Computed values

Calculations on tetragonal Fe4Pd4Co5 [I4/m] with PET-OMat-S (machine-learned potential) yield an elastic stiffness c44 of 101.1 GPa, a ν (Hill average) of 0.346, a longitudinal sound velocity vl (polycrystalline) of 5.044 km s⁻¹, a S-wave velocity of the polycrystalline material of 2.447 km s⁻¹ and a Debye temperature ΘD from the average sound velocity of 350.8 K.
Calculations on FeGaAl [I4mm] with HSE06 yield an enthalpy of formation of 0.10 eV/atom.
With r2SCAN+SOC, we obtain for C40 VSi2 an average DOS within approximately ±0.2 eV of the Fermi level of 0.544 states/eV per atom.
Calculations on orthorhombic La2BiTe [Pmmn] with PBEsol yield an average DOS within approximately ±0.4 eV of the Fermi level of 0.526 states/eV per atom and a relative energy vs. I41/amd ordering of 3.945 meV atom⁻¹.
Calculations on tetragonal Cu2PtNiAl4 [P4/mmm] with PBEsol yield a computed Eg of 0.00 eV.
Calculations on orthorhombic MgZnLa2In2 [Cmcm] with r2SCAN+SOC yield an average DOS within approximately ±0.4 eV of the Fermi level of 0.852 states/eV per atom and a relative energy vs. Immm ordering of 12.02 meV atom⁻¹.
With r2SCAN, we obtain for monoclinic Ta2S5 [C2/c] a volume per atom of 22.0 Å3/atom.
With mBEEF, we obtain for orthorhombic In5GaAs3Sb3 [Pmm2] (+0.75% equibiaxial strain in (100)) (remark: doubtful) a 589 nm extinction coefficient of 1.380.